First-principles data

1. ordered LaTe0.25S0.75 (R-3m): DFT (LDA) elastic shear modulus 41 GPa, tensile modulus 105 GPa
2. Na3TlFe2O6 (C2/m): r2SCAN+U elastic shear modulus 61 GPa, tensile modulus 155 GPa
3. magnesium boron nitride (P4/mmm): DFT-r2SCAN elastic shear modulus 60 GPa, tensile modulus 154 GPa
4. SrTiSi2O7 (Cmcm): DFT-r2SCAN elastic shear modulus 50 GPa, tensile modulus 130 GPa